Simulation summary

| crystal | space group | system | theory | result | lab value |
|---|---|---|---|---|---|
| C38-type manganese aluminum germanide | - | +2% uniaxial strain along [001], other dimensions held | r2SCAN | density of electronic states g(E) within roughly 0.2 eV on either side of the Fermi level 0.338 states/eV per atom; maximum spin magnetic moment on a single atom 2.692 Bohr magnetons; strain energy Es 4.807 meV per atom | unstrained MnAlGe (Cu2Sb type, P4/nmm): ordered moment = 1.7 μB (for Mn, M(I) site) |
| Sr2Mg2HfScAu4 | C222, #21 | on the lattice of Sr2Mg2HfScPt4 | r2SCAN+rVV10 | density of electronic states g(E) within roughly 0.2 eV on either side of the Fermi level 0.855 states/eV per atom | - |
| CsCdSb | P4/nmm, #129 | on the lattice of CsCdAs | PBEsol | density of electronic states g(E) within roughly 0.2 eV on either side of the Fermi level 0.065 states/eV per atom | - |
| MoPt3 | Pmmn, #59 | - | HISS | density of electronic states g(E) within roughly 0.2 eV on either side of the Fermi level 0.488 states/eV per atom | - |
| CuRhPt2Al4 | P4mm | - | HSE06 | density of electronic states g(E) within roughly 0.2 eV on either side of the Fermi level 0.285 states/eV per atom | - |
| HfIn3N4 | Pm-3m | -0.8% biaxial strain in the (110) plane | PBEsol | density of electronic states g(E) within roughly 0.2 eV on either side of the Fermi level 0.260 states/eV per atom; strain energy Es 1.407 meV per atom; mean in-plane stress (negative in compression) -2.202 GPa | - |
| CaAuZn2Si | I4mm, #107 | -3.6% uniaxial strain along [100] | r2SCAN | density of electronic states g(E) within roughly 0.2 eV on either side of the Fermi level 0.315 states/eV per atom; strain energy Es 8.928 meV per atom; uniaxial stress (+ tensile, − compressive) -3.729 GPa | - |
| YMn2SiP | I4mm, #107 | - | PBEsol | density of electronic states g(E) within roughly 0.2 eV on either side of the Fermi level 0.614 states/eV per atom; spin polarization near the Fermi level -29.02 %; Voigt–Reuss–Hill shear modulus 88.91 GPa; Hill Young's modulus EH 224.6 GPa; stiffness matrix element C11 251.2 GPa; stiffness matrix element C12 133.1 GPa | - |